Computed values

According to r2SCAN+rVV10, gadolinium-doped tetragonal ZrO₂ (space group P42/nmc) with Gd on 6.25% of its cation sites and compensating vacancies on 1.56% of its O sites (ε_xx = ε_yy = -2% referred to the polar phase's (111) plane, this phase's own lowest-energy orientation, one SQS realization, Zr₃₀Gd₂O₆₃) has an ECN of Gd of 7.8, an average first-shell bond length of Gd of 2.338 Å, an ECN of Zr of 6.7, an average first-shell bond length of Zr of 2.150 Å, an ECN of O of 3.4 and an average first-shell bond length of O of 2.159 Å.